Computed values

HCl on the (0001) face of low-quartz SiO$_2$ bearing 9.7 geminal silanol groups per nm², coverage 0.70 per nm², intact | RPBE-D3//r2SCAN+rVV10 (remark: the same calculation in r2SCAN+rVV10 missed its lab check) | energy of adsorption, negative when adsorption is favorable: -0.21 eV
O$_2$ adsorbate on hydroxylated monoclinic HfO$_2$(-111) with surface densities of 2.3 nm⁻² terminal OH, 2.3 nm⁻² bridging OH and 2.3 nm⁻² H$_2$O, coverage 0.76 per nm², intact | rev-vdW-DF2//r2SCAN+rVV10 (remark: not checked against measurements) | energy of adsorption, negative when adsorption is favorable: -0.16 eV
oxygen atom bound to the bare silver(111) surface, coverage 0.87 per nm² | rev-vdW-DF2 (remark: the same calculation in r2SCAN+rVV10 missed its lab check) | energy of adsorption, negative when adsorption is favorable: -3.65 eV | adsorption energy E$_{ads}$, with ½ E(O$_2$) as the adsorbate reference: -0.56 eV
acetylacetone (enol) adsorbed on fluorinated anatase TiO2(101), with 5.2 terminal F and 5.2 bridging F per nm², coverage 0.86 per nm², intact | rev-vdW-DF2//r2SCAN+rVV10 (remark: not checked against measurements; a bond of the surface opens) | energy of adsorption, negative when adsorption is favorable: -0.57 eV
SiH$_4$ adsorbed on F-precovered Mo(110) with 10.7 F atoms per nm², 1.12 nm² cell | r2SCAN+rVV10//rev-vdW-DF2 (remark: the same calculation in rev-vdW-DF2 missed its lab check on clean surfaces; the layer rearranges into a higher form than its reference, and a lower one may exist; an adsorbed state may be short-lived; it may split as it lands; the layer has a lower arrangement that the search missed) | E$_{ad}$ (negative = bound): -1.61 eV | change in E$_{ads}$ with respect to the pristine surface (positive = less strongly bound): 1.18 eV
TiBr$_4$ adsorbed on hydroxylated α-Al$_2$O$_3$(0001) with 15.3 × 10¹⁴ bridging OH per cm², coverage 0.73 per nm², intact | HSE06-D3//r2SCAN+rVV10 (remark: not checked against measurements) | energy of adsorption, negative when adsorption is favorable: -1.92 eV
next CO adsorbed on the (10-15) face of ruthenium with an existing adlayer of 8.9 CO/nm², 1.35 nm² cell | optB88-vdW//rev-vdW-DF2 (remark: the same calculation in rev-vdW-DF2 missed its lab check on clean surfaces; the layer rearranges into a higher form than its reference, and a lower one may exist; the search may have missed a lower arrangement of the layer) | E$_{ad}$ (negative = bound): -1.50 eV | change in E$_{ads}$ with respect to the pristine surface (positive = less strongly bound): 0.53 eV
AlCl3 adsorbed on Si(100)-(2×1) with one NH2 and one H per dimer, all NH2 on the same side of the row, adsorbed as the whole molecule, 0.85 per square nanometre | RPA@PBEsol//r2SCAN+rVV10 (remark: not checked against measurements; counts from the monomer, though the vapour can be largely dimers) | energy of adsorption, negative when adsorption is favorable: -1.96 eV
HCl adsorbed on diamond(100)-(2×1), with one H on each dimer atom, coverage 0.99 per nm², intact | RPA@PBEsol//r2SCAN+rVV10 (remark: not checked against measurements) | energy of adsorption, negative when adsorption is favorable: -0.10 eV
SiMe3(OMe) adsorbed on bare Cu(111), coverage 1.14 per nm², intact | r2SCAN+rVV10 (remark: this method missed its lab check) | energy of adsorption, negative when adsorption is favorable: -0.68 eV